{"formula": "gaseous Co(CO)(NO)(thf)⁺", "case": "doublet, cation of: carbonyl(nitrosyl)(tetrahydrofuran)cobalt", "xc": "ωB97X-D3(BJ)", "Hirshfeld charge on the Co atom [e]": 0.33, "Hirshfeld charge on the carbonyl ligand [e]": 0.19, "Hirshfeld charge on the nitrosyl ligand [e]": 0.09, "Hirshfeld charge on the tetrahydrofuran ligand [e]": 0.39, "Hirshfeld spin population on the Co atom": 1.89, "Hirshfeld spin population on the carbonyl ligand": 0.00}